Simulation summary

Task: estimate the WC result for Ba2PbWO6 (C2/m) (remark: doubtful).
Answer: me* 0.54 mₑ

Task: estimate the PET-OMAD-S (machine-learned potential) result for Cl6 Cs2 Ga1 Tl1 (P4/mmm).
Answer: elastic modulus C44 7.75 GPa, ν_VRH 0.319, polycrystalline longitudinal sound velocity 3.122 km/s, transverse sound velocity vt of the polycrystalline aggregate 1.608 km/s and elastic Debye temperature θD 172.7 K